intermetallic MnRh [Pm$\bar{3}$m, cubic], under biaxial strain of -2% in the (001) plane / PBE / density of states within about 0.2 eV of the Fermi energy: 0.763 states/eV per atom / DOS spin polarization near E$_{F}$: 75.53 % / maximum site-projected spin moment: 3.371 μ_B / E(ε) − E(0): 8.809 meV atom⁻¹ / half-trace of the in-plane stress tensor (compression negative): -4.885 GPa [experimental value: unstrained MnRh (tetragonal CuAu (L1_0) type, P4/mmm): ordered moment 2.3 μB (for Mn, 77 K, neutron diffraction)]
KYAl$_{2}$Sb$_{2}$ (potassium yttrium aluminum antimonide) [Pmm2, orthorhombic], P = 3 GPa / PBEsol (remark: doubtful) / density of states within about 0.2 eV of the Fermi energy: 0.349 states/eV per atom
PtGe$_{4}$ (platinum germanide) [Ccce, orthorhombic] / PBEsol / density of states within about 0.2 eV of the Fermi energy: 0.233 states/eV per atom
AuGaSi (gold gallium silicide) [F$\bar{4}$3m, cubic] / r²SCAN / density of states within about 0.2 eV of the Fermi energy: 0.327 states/eV per atom / avg. Fermi velocity v$_{F}$: 10.86 10⁵ m/s
SnSTe [R3m, rhombohedral], lattice parameters set to WSTe values / LDA / density of states within about 0.2 eV of the Fermi energy: 0.546 states/eV per atom / avg. Fermi velocity v$_{F}$: 8.309 10⁵ m/s
CuC2N2S2 [P-1], +2% biaxial strain in the (010) plane, other dimensions held / vdW-DF-cx / density of states within about 0.2 eV of the Fermi energy: 0.287 states/eV per atom / E(ε) − E(0): 1.058 meV atom⁻¹ / half-trace of the in-plane stress tensor (compression negative): 0.532 GPa
intermetallic TiRu$_{3}$Al$_{6}$ [Amm2, orthorhombic], under biaxial strain of +2% in the (010) plane / PBEsol / density of states within about 0.2 eV of the Fermi energy: 0.436 states/eV per atom / E(ε) − E(0): 10.41 meV atom⁻¹ / half-trace of the in-plane stress tensor (compression negative): 5.636 GPa
TiTaNb$_{2}$N$_{4}$ (titanium tantalum niobium nitride) [P4/mmm, tetragonal], P = 1.5 GPa / PBEsol / density of states within about 0.2 eV of the Fermi energy: 0.444 states/eV per atom
intermetallic CoCuAl$_{2}$ [Fm$\bar{3}$m, cubic], lattice parameters set to RhCuAl$_{2}$ values / SCAN / density of states within about 0.2 eV of the Fermi energy: 0.498 states/eV per atom / avg. Fermi velocity v$_{F}$: 3.941 10⁵ m/s / DOS spin polarization near E$_{F}$: -63.17 % / maximum site-projected spin moment: 1.276 μ_B
Ni$_{2}$Cu$_{2}$N (nickel copper nitride) [P4/mmm, tetragonal] / PBE (remark: doubtful) / density of states within about 0.2 eV of the Fermi energy: 0.618 states/eV per atom / DOS spin polarization near E$_{F}$: -38.63 %
AgSbPCl [Amm2, orthorhombic], P = 1.5 GPa / LDA / density of states within about 0.2 eV of the Fermi energy: 0.194 states/eV per atom
CoPd$_{3}$Ni$_{2}$Si$_{3}$ (cobalt palladium nickel silicide) [I$\bar{4}$m2, tetragonal], P = 6 GPa / LDA / density of states within about 0.2 eV of the Fermi energy: 0.643 states/eV per atom